O4 Pb1 Sn1 [Cmmm] was studied in r2SCAN0, where its net spin moment equals 0.00 μB/atom. Within r2SCAN, barium lithium hydride [Pm-3m] is found to have a net spin moment of 0.00 μB/atom.